Calculated properties

With DFT-LDA, we obtain for Mn1 Pd2 (Cmcm) (remark: not the ground state) a theoretical energy gap of 0.00 eV.
With DFT-LDA, we obtain for C1 O1 Se1 (R3m) a volume per atom of 19.8 Å^3/atom.
Calculations on C$_{4}$H$_{10}$O (P1) with DD-PBE0 yield a theoretical minimum direct energy gap of 10.10 eV.
Calculations on Co1 Hf1 Ni1 Sc1 (F$\bar{4}$3m) ([001]–[110] shear strain: +1.12%) with HSE06 hybrid DFT yield a theoretical energy gap of 0.00 eV.
With M06, we obtain for ordered Ba$_{3}$Hf$_{0.5}$Zr$_{1.5}$O$_{7}$ (Amm2) a theoretical minimum direct energy gap of 5.619 eV.
Measurements on SiC (phase not stated) find a formation enthalpy of -15 kcal/mol (298 K). With N12, we obtain for silicon carbide (P6$_{3}$/mmc) (remark: doubtful: it includes the strain energy of another functional's geometry) an E$_{f}$ of 0.27 eV atom⁻¹.
Calculations on ordered YPt$_{5}$In$_{1.5}$Ga$_{0.5}$ (Amm2) with r2SCAN meta-GGA yield a D(E) averaged from about 0.4 eV below to about 0.4 eV above E$_{F}$ of 0.270 states/eV per atom.
Calculations on Co4 Mo3 Sn2 (P$\bar{3}$m1) ([1$\bar{1}$00]–[0001] shear strain: +3.38%) with DFT (PBEsol) yield a D(E) averaged from about 0.2 eV below to about 0.2 eV above E$_{F}$ of 1.078 states/eV per atom, a spin polarization ratio near the Fermi energy of -19.36 %, a maximum local spin moment of 1.349 μB, a strain energy per atom of -0.168 meV per atom and a shear stress of 0.038 GPa.